First-principles data

Zn2InSb2 [I4/mmm] was studied in HSE06 (remark: doubtful: it includes the strain energy of another functional's geometry), where its energy relative to the P-3m1 phase equals 72.12 meV atom⁻¹. Within LDA, O1-NiO2 [P-3m1] (initial symmetry C2/m) is found to have an energy relative to the P-3m1 phase of -0.37 meV atom⁻¹. Within RPA@r2SCAN, SrAg2Te2 [I4/mmm] is found to have an energy relative to the P-3m1 phase of 61.45 meV atom⁻¹. PtAuPb2 [Pmma] was studied in LDA (remark: doubtful: it includes the strain energy of another functional's geometry), where its energy relative to the P-3m1 phase equals 45.91 meV atom⁻¹.